Computed values

r2SCAN meta-GGA run on VTaO4 [I4_1md] finished: volume per atom = 11.1 Å3/atom